Computed values

DFT-r2SCAN gives SiO2 (space group C2221) a static relative permittivity of 4. When SiO2 (amorphous, vitreous silica) is measured, the static permittivity is 3.8 (293 K). r²SCAN and r²SCAN+rVV10 gives PbCl2-type BaBrCl (space group Pnma) a static relative permittivity of 10. DFT-r2SCAN predicts that tetragonal CdCu4S8Sn2Zn (space group #111) has a static relative permittivity of 12. DFT-r2SCAN gives tetragonal KNaNbO5Sm (space group #129) a static relative permittivity of 13. DFT-r2SCAN gives trirutile O6Ta2Zn a static relative permittivity of 39. Measurements on O6Ta2Zn (Pbcn) find a static permittivity of 38 (ceramic, microwave frequency). r²SCAN and r²SCAN+rVV10 predicts that orthorhombic Cs2Hg3Se4 (space group #72) has a static relative permittivity of 22. DFT-r2SCAN predicts that orthorhombic Al2N2O3SiSr (space group #19) has a static relative permittivity of 11. DFT-r2SCAN predicts that monoclinic BeF4Sr (space group #14) has a static relative permittivity of 7. DFT-r2SCAN gives monoclinic Nd2O7Si2 (space group #14) a static relative permittivity of 12. r²SCAN and r²SCAN+rVV10 predicts that tetragonal Ag2BeSiTe4 (space group #82) has a static relative permittivity of 11. DFT-r2SCAN predicts that ferroelectric Al2BaO4 has a static relative permittivity of 11. DFT-r2SCAN gives orthorhombic GeO3Sr (space group #19) a static relative permittivity of 10. When GeO3Sr (perovskite, Pm-3m) is measured, the static permittivity is 100 (approximate, powder compact, capacitance at 100 kHz, decompressed high-pressure phase, far-IR reflectivity and capacitance). r²SCAN+U and HSE06 predicts that rhombohedral Mo2O3 (space group #167) has a static relative permittivity of 12. DFT-r2SCAN predicts that NaC2O3N2H3 (space group P21/m) has a static relative permittivity of 5. r²SCAN+U gives monoclinic NiO6Se2 (space group #14) a static relative permittivity of 10. r²SCAN and r²SCAN+rVV10 gives SrSnOTe (space group Pnma) a static relative permittivity of 27.